DFT results

germanium vacancy close to the interface between SiO2 and Si0.75Ge0.25(001) strained to the Si lattice constant, 0.5 Å into the Si0.75Ge0.25 from interface 1, at a site bonded to 1 Ge + 3 Si; TASK (remark: one site in one model; one charge is only metastable; includes a wider rearrangement of the stack; the same calculation in HSE06 missed its lab check); thermodynamic charge-state transition energy (0/-1) from the valence band top of Si0.75Ge0.25: 1.58 eV